O6 Pb1 Ti2 Zr1 (space group P4/mmm, tetragonal) / PBE (remark: doubtful: it includes the strain energy of another functional's geometry) / heat of formation -2.4 eV atom⁻¹
Ge1 O8 Si2 Zr1 (space group P2/m, monoclinic) / PBE / calculated minimum direct band gap 1.444 eV
Ag1 Cd1 F6 Mn1 (space group C2/c, monoclinic) / r2SCAN / magnetization M 0.4 Bohr magnetons per atom
Hf1 O7 Sc2 Si1 (space group Cm, monoclinic) / MACE-MPA-0+D3(BJ) (machine-learned potential) (remark: without LO-TO splitting) / highest Γ-point phonon frequency 987 1/cm
Ga1 In2 P3 (space group Imm2, orthorhombic), uniaxial strain ε = -0.8% along [010] / PET-OMAD-S (machine-learned potential) / atomic volume 23 Å³/atom
Ba2 Fe1 O6 Te1 (space group I4/mmm, tetragonal) / MACE-MPA-0 (machine-learned potential) / atomic volume 15 Å³/atom
S6 Sn2 Zr1 (space group C2/m, monoclinic), -2.25% biaxial (001) strain at constant perpendicular cell length / r2SCAN+D3(BJ) / orientationally averaged effective hole mass (harmonic average) 0.693 m_0 / strain energy 12.86 meV/atom / average in-plane normal stress (+ tensile, − compressive) -4.061 GPa
AgBiO2 (space group C2/c) / PBE / orientationally averaged effective hole mass (harmonic average) 0.606 m_0